Simulation summary

Within HSE06 ΔSCF on r2SCAN+rVV10 geometries, an Al atom (bonded to 3 I, and to 3 O of the surface) of intact adsorbed AlI3 on hydroxylated α-Al2O3(0001) (15.3 bridging OH/nm²) (adsorbate coverage of 0.73 per nm²) (remark: its lab check passed, but had no case like this; its calibration, in a metal, may not carry over) is found to have an Al 2p3/2 core-level binding energy (CLBE, from the surface's pre-adsorption vacuum level, aligned to one measured peak) of 78.79 eV.

Within HSE06 ΔSCF on r2SCAN geometries, an O atom (neighbours Ga at 1.86 Å (which has 4 O), Ga at 1.90 Å (5 O), In at 2.10 Å (6 O)) in amorphous oxide of In and Ga in the atomic ratio 1:1 (defect-free quenched configuration #7) (remark: not checked against measurements; a learned potential made the glass) is found to have a ΔBE(O 1s) relative to the O mean in the defect-free film of -0.22 eV.

the reactant complex of the gas-phase ligand exchange Cu(iPr-amd) + BCl3 → CuCl + BCl2N(C(CH3)(NCH(CH3)2))(CH(CH3)2) (singlet; iPr-amd: N,N'-diisopropylacetamidinate) was studied in ωB97X-D3(BJ), where its entropy relative to the separated reactants at 298 K and 1 bar equals -173.4 J/(mol K), its Cu···B separation in the additional bonding contact between the reactants equals 2.07 angstrom, its Cu–B Mayer BO (additional inter-reactant bond) equals 0.44 and its Hirshfeld group charge Q of the atoms originating from the first reactant equals 0.13 e.

Within ωB97X-D3(BJ), the ligand redistribution MoF5(g) + SiH2Cl2(g) → MoHF4(g) + SiHCl2F(g) is found to have a d(Mo–H) of the new bond in the first product of 1.65 angstrom, a Mo–H Mayer bond order in the first product (new bond) of 0.97, a q_Mo (Hirshfeld, product 1) of 0.96 e, a newly formed Si–F bond distance in product 2 of 1.59 angstrom, a MBO of the newly formed Si–F bond in product 2 of 1.15 and a Hirshfeld charge at the Si center of the second product of 0.43 e.

interstitial O near the interfaces of the Si(001)/SiO2/HfO2 stack (0.8 Å into the Si from interface 1, the upper (001) face of Si against SiO2, bonded to 2 Si at charge 0, bonded to 2 Si at charge -2, Fermi level at the VBM of Si, against O2 molecules) was studied in HISS (remark: one site in one model; not converged with the cell's size; its depth differs with its charge; not checked against measurements), where its formation energy for a defect charge of -1 equals 1.94 eV.

Within LDA, perovskite-phase BaZrO3 with 1 yttrium substituted for zirconium and 1 hydrogen interstitial for every 8 formula units (lowest-energy configuration found, zero stress, space group P1, pseudocubic axes a ≤ b ≤ c, single-domain response at 0 K and constant strain) (remark: not checked against measurements; the cell is polar, so this may be a frozen ferroelectric's response) is found to have a large-signal permittivity along b over ±1 MV/cm of 52.7, an induced polarization along b at 1 MV/cm (stiffer sense) of 4.50 μC/cm2, a stored energy density U under an electric field of 1 MV/cm in the less polarizable sense along b of 2.24 J/cm³, an induced polarization ΔP at E = 1 MV/cm in the more polarizable sense of b of 4.66 μC/cm2 and an energy storage density at 1 MV/cm along b, in the softer direction of 2.33 J/cm³.

The reaction ZnEt2 → ZnEt* + Et* (dissociative adsorption) on clean InAs(110) (1.57 nm² simulation cell) was studied in HSE06-D3(BJ)//r2SCAN+rVV10 (remark: r2SCAN+rVV10 missed its lab check on barriers), where its ΔE‡ (from the adsorbed state) equals 0.31 eV, its transition-state energy relative to the separated reactants equals -0.82 eV, its ΔE‡_rev equals 0.61 eV and its effective energy barrier (largest climb from any state to any later state on the path) equals 0.31 eV.

Within RPBE//rev-vdW-DF2, atomic I adsorbed on Pt(111) (remark: the same calculation in rev-vdW-DF2 missed its lab check on binding energies) is found to have a ΔG of adsorption at 200 °C and a pressure of 10 Pa, harmonic adsorbate model of -1.17 eV, a ΔG of adsorption at 300 °C and a pressure of 10 Pa, harmonic adsorbate model of -0.96 eV and a ΔG of adsorption at 400 °C and a pressure of 10 Pa, harmonic adsorbate model of -0.75 eV.

Within ωB97M-V/SMD//B3LYP-D4, silicon nitride cluster Si(OH)3-NHSiH3, first transition state of aqueous Si-N bond cleavage by water (1 further explicit water, in pure water, associative path; at this point: Si-O forms and 2 H transfers) is found to have a Wiberg bond index of the Si–N bond to the leaving group of 0.43, a net atomic charge of the silicon centre from intrinsic atomic orbitals of 1.84 e, an IAO atomic charge on the departing N atom of -0.94 e and a Wiberg index for the partially formed Si-O bond of 0.36.

The ligand transfer O* + WOF4 → O-WOF3* + F*, which hands F to a top Hf atom (originally bonded to 6 O) on adsorbate-free m-HfO2(-111) (in-plane supercell area: 1.31 nm2) was studied in rev-vdW-DF2//r2SCAN+rVV10 (remark: not checked against measurements; a higher saddle may lie on the way; the saddle covers only part of the step; the saddle may be that of another motion), where its barrier height measured from the adsorbed state equals 0.44 eV, its transition-state energy relative to the separated reactants equals -2.36 eV and its activation barrier in the reverse direction equals 0.13 eV.

Be-alloyed rock-salt MgO containing 2 Be in place of Mg per 16 formula units (one quasi-random cell, (111) film at 0% biaxial strain, space group Cm, pseudocubic axes a ≤ b ≤ c) was studied in LDA (remark: the same calculation in r2SCAN+rVV10 missed its lab check; r2SCAN+rVV10 missed a lab check of how strain shifts anatase's soft mode), where its relative weight of the soft mode in the phonon part of the permittivity (E ∥ a) equals 0.14, its soft-mode share of the b-axis lattice permittivity equals 0.14 and its soft-mode fraction of the ionic dielectric constant along c equals 0.12.

Within PBEsol on HSE06 geometries, F on O's site next to N on O's site in monoclinic ZrO2 (P21/c) (charge +1, spin 1/2, on the O site with 3 Zr at a mean 2.09 Å and the O site with 3 Zr at a mean 2.09 Å, about C1 symmetry, nucleus: O with 3 Zr at 2.04 to 2.18 Å, 2.73 Å from the atom with the most spin) (remark: this charge is never the stable one) is found to have a Fermi contact hyperfine coupling a_iso of ¹⁷O of -12.6 MHz, a uniaxial hyperfine constant b of the oxygen-17 nucleus (A∥ = a + 2b) of -8.25 MHz and a ∫(ρ↑ − ρ↓) dV over the atom's Voronoi cell of 0.052 electrons.

Within DD-r2SCAN, the fluorine–carbon complex (F_C–C_Si) in 4H-SiC (hk configuration, Si(h) and C(k) sites, total magnetic moment 1 μ_B for q = +2 and 0 μ_B for q = +1) (remark: may be a broken-symmetry spin state; other motions may carry the capture; one vibration describes it poorly; the carrier moves to other atoms on the way, and a lower barrier may exist; such barriers missed their lab check, and real ones can be far lower) is found to have a Marcus barrier height for electron trapping at the defect with charge +2 of 0.48 eV.

Within binary-encounter-Bethe (BEB) theory on Hartree-Fock orbitals with an ωB97M-V threshold, gaseous SiH(OSiH3) (name: hydrido(siloxo)silicon) (remark: this method missed its lab check) is found to have a maximum total electron-impact ionization cross section of 9.00 Å².

Within PBEsol on HSE06 geometries, the phosphorus–iron complex (P_N–Fe_Ga) in GaN (charge 0, spin 5/2, about C3v symmetry, nucleus: Ga with 4 N at 1.96 to 1.97 Å, 5.54 Å from the atom with the most spin) (remark: the isotropic part lacks core polarization) is found to have a Fermi contact term for ⁶⁹Ga of -2.83 MHz and a ⁶⁹Ga anisotropic hyperfine parameter b (A∥ = a + 2b) of 0.17 MHz.

the reaction Zr(CH3O)(MeCp)2(CH3)* → Zr(MeCp)2(CH3)* + CH3O* on Al-terminated D023-ZrAl3(110) was studied in RPBE//rev-vdW-DF2 (remark: the barrier may be too low, as DFT didn't follow the whole path), where its apparent activation barrier, referenced to the gas-phase reactant equals 0.95 eV.

Within r2SCAN, Al:CdS in the wurtzite (P6₃mc) structure at [Al] = 2.8×10²⁰ cm⁻³, i.e. 1.39% of the Cd sites (ordered neutral dopants, r2SCAN+rVV10 lattice parameters of the pristine host, spin-orbit coupling neglected) (remark: not checked against measurements) is found to have an E_v(doped) − E_v(undoped) for the lowest sublevel of the split edge of -0.268 eV, a weight of the lowest split VBM level in the spectral function of 9 %, a ΔE on doping of the 2nd-lowest split VBM level of -0.002 eV and a spectral weight in the next-to-lowest level arising from valence band edge splitting of 87 %.

A metal with a share of the trapped electrons at an O vacancy (charge 0) in amorphous oxide of In and Ga in the atomic ratio 2:1 was studied in LAK on r2SCAN geometries (remark: such values missed their lab check, which had only other elements; a learned potential made the glass; some sites may ionize in a larger cell; some sites aren't minima in HSE06; some sites include a lasting rearrangement of the glass), where its mean magnitude of the ¹¹⁵In quadrupolar coupling constant C_Q over the 19 sites coordinated by 5 O equals 186 MHz.

The sulfur–oxygen complex (S_As–O_As) in GaAs (charge +1, spin 1/2, about Cs symmetry, nucleus: S with 4 Ga at 2.44 to 2.50 Å, part of the defect, 2.5 Å from the atom with the most spin) was studied in HSE06 (remark: this charge is never the stable one), where its ³³S NQCC equals 2.74 MHz, its η_Q equals 0.43, its ∫(ρ↑ − ρ↓) dV over the atom's Voronoi cell equals 0.062 electrons, its local s-channel spin population (PAW-sphere projection) equals 0.005 electrons, its p contribution to the site's PAW-sphere spin magnetisation equals 0.029 electrons and its d-orbital spin population in the atom's PAW sphere equals 0.003 electrons.

the rupture of the Si–N linkage upon H2F3⁻ attack on SiH(OH)2–NHSiH3 (a molecular model of silicon nitride) in aqueous media (3 added explicit waters, c(etchant) = 1 mol/L, along the associative path) was studied in ωB97M-V/SMD//B3LYP-D4 (remark: this method missed its lab check; ωB97M-V's Si-N barriers are far below those from measured etch rates), where its ΔG‡ at 25 °C (maximum rise in G from the reactants or any prior minimum) equals 46.7 kJ mol⁻¹, its common logarithm of the transition-state theory (TST) rate per bond per second in 1 molar etchant at 25 °C equals 4.6 and its dilute-limit log k at 25 °C (k = second-order Eyring rate constant per bond in M⁻¹ s⁻¹) equals 4.6.

Randomly placed Sb atoms on Mo sites in Mo (Im-3m, cubic) (c = 3.0/100 per lattice site, no phonons, direction-averaged) was studied in r2SCAN + Kubo-Greenwood on PBEsol geometries, where its residual resistivity ρ_0 equals 23.8 μΩ·cm and its concentration-normalised residual resistivity of the defects equals 7.9 μΩ cm per % of sites.

P42/mnm SnO2 containing 5.7×10²⁰ As atoms/cm³ in place of 2.08% of the Sn atoms (periodic array of neutral dopants, at the undoped r2SCAN lattice, site symmetry mmm) was studied in r2SCAN (remark: not checked against measurements), where its average first-shell distance around arsenic equals 1.896 angstrom, its distance from As to its closest neighboring atom equals 1.891 angstrom, its largest first-shell As–neighbor separation equals 1.905 angstrom, its shift of As away from its nominal lattice site equals 0.00 angstrom and its avg. NN bond length of the replaced host atom (undoped) equals 2.064 angstrom.

Within HSE06 on r2SCAN geometries, In-doped MgZnO2 (Pmc2₁), 6.25% In_Mg, 1.3×10²¹ cm⁻³ (ordered alloy, periodically repeated neutral dopants, lattice constants fixed at the undoped r2SCAN values, no SOC) (remark: this method missed its lab check) is found to have a rigid-band blue shift of the absorption edge of the undoped host at the same electron density of 1.117 eV, an optical effective mass of the undoped host in the rigid-band approximation at the same electron concentration of 0.488 m_e and an unscreened plasma energy E_p for an equal density of conduction electrons in the frozen band structure of the undoped crystal of 1.93 eV.

Substitutional rhenium on the aluminum site (Re_Al) in ordered In0.25Al0.75As (P-43m, cubic) (ordered phase of the alloy) was studied in HSE06 (remark: spin-orbit coupling matters here, and is left out; less sure for a partly filled d or f shell), where its (0/1+) level relative to the valence band maximum equals 0.74 eV, its (0/1+) level's depth below the conduction band minimum equals 1.41 eV, its (1-/0) level relative to the valence band maximum equals 1.77 eV and its (1-/0) level's depth below the conduction band minimum equals 0.38 eV.

the decomposition of AlI3* to AlI2* + I* over aluminum-terminated Al3Ta(110) with preadsorbed bromine (7.2 atoms/nm²) (periodic surface cell of 1.4 square nanometres) was studied in rev-vdW-DF2 (remark: this method missed its lab check on clean surfaces' barriers; the layer has a lower arrangement that the search missed; the surface itself rearranges; counts from the reactant's rearranged layer; may include a further rebuilding of the surface; it binds differently on the clean surface), where its TS energy shift, covered minus clean surface, gas-referenced equals 1.89 eV.

Si2Cl6 adsorption on fluorinated rutile-phase SnO2(110) (4.7 F_t and 4.7 F_br per nm²) (intact molecule, surface coverage 0.78 nm^-2) was studied in r2SCAN+rVV10 (remark: at best metastable, as a reacted form is lower in r2SCAN+rVV10), where its surface deformation energy equals 0.01 eV, its adsorbate deformation energy equals 0.11 eV, its interaction energy (E_int) of the distorted fragments, adsorbate and surface equals -0.76 eV and its nonlocal correlation contribution to the adsorption energy (dispersion) equals -0.50 eV.

the O-transfer channel of the gas-phase RuH2(PF3)3 + N2O reaction leading to RuH2(O)(PF3)3 + N2 was studied in PBE0-D3(BJ)//ωB97X-D3(BJ) (remark: the same calculation in ωB97M-V missed its lab check on activation energies; a far lower saddle may exist), where its H(TS) − H(separated reactants) at 298 K on the singlet (S = 0) surface equals 142.8 kJ mol⁻¹.

Substitutional cobalt on the hafnium site (Co_Hf) in hafnon (HfSiO4) (charge -1, spin 2, about C2v symmetry, nucleus: Si with 4 O at 1.61 to 1.62 Å, 2.79 Å from the atom with the most spin) was studied in r2SCAN on HSE06 geometries, where its ∫(ρ↑ − ρ↓) dV over the atom's Voronoi cell equals 0.000 electrons.

Within ωB97X-D3(BJ), the product-complex minimum on the gas-phase potential energy surface for the protolysis WBr4F + HF → WBr3F2 + HBr (spin-1/2 state) is found to have an entropy relative to the separated reactants at 298 K and 1 bar of -130.1 J/(mol K), a Hirshfeld group charge Q of the atoms originating from the first reactant of 0.04 e and a net spin population (α − β) on the first reactant moiety of 1.00.

Within r2SCAN+rVV10, Nb_3 cluster on monolayer MoSe2 (most stable horizontal arrangement) is found to have a minimum intra-cluster Nb-Nb bond length of 2.49 angstrom, a nearest-neighbour distance to surface Se of 2.51 angstrom, a Bader net charge on the supported cluster (positive = electron-deficient) of 1.84 e, a Hirshfeld-partitioned net spin moment on the supported cluster of 0.9 Bohr magnetons and an adhesion energy of the cluster to the support, without cluster relaxation energy (positive = attractive) of 4.38 eV.

The etch step (*Si)2(*SiI)SiI → the surface without it + SiI2(g) (SiI2 leaving, with its neighbour's I) on dimer-reconstructed Si(100)-(2×1) surface with each dimer atom capped by one I (in-plane supercell area: 1.18 nm2) was studied in RPBE//r2SCAN+rVV10 (remark: r2SCAN+rVV10 missed its lab check on desorption; a ligand bridges two atoms, which the equation doesn't show; for the first to leave a perfect terrace; includes the strain of a crowded layer; the product is barely a minimum), where its desorption energy of the product molecule equals -0.18 eV.

Within HISS, substitutional strontium on the aluminum site (Sr_Al) in AlN (total magnetic moment 3 μB for q = +2 and 2 μB for q = +1, metastable configuration at q = +1) (remark: the spin is unsure) is found to have a generalized coordinate change ΔQ, charge states +2/+1 of 1.89 amu^½ Å and a max. atomic displacement, +2/+1 of 0.15 angstrom.